Simulation summary

G₀W₀@r2SCAN predicts that BaH(NH2) [P21/m] has a calculated excess of the least direct gap over the band gap by G0W0, before the exciton of 0.00 eV.